DFT results

Compound; Case; Theory; Remark; ¹⁷O quadrupolar coupling constant C_Q [MHz]
low-density a-InGaZnO₄ model with ρ = 5.53 g·cm⁻³; "O atom (bonded to 1 In and 3 Zn; 2.77 Å from the defect) at an O vacancy holding one H (charge -1; as H on metal; the missing O was bonded to 1 In, 1 Ga and 1 Zn; nearest metals Zn at 1.8 Å, In at 2.4 Å, Ga at 2.8 Å, In at 2.9 Å and Zn at 3.0 Å)"; HSE06 on r2SCAN geometries; "such values missed their lab check; a learned potential made the glass; metals trap two of the electrons, and in HSE06 such forms are almost never as stable as charge +1; includes a lasting rearrangement of the glass"; 1.70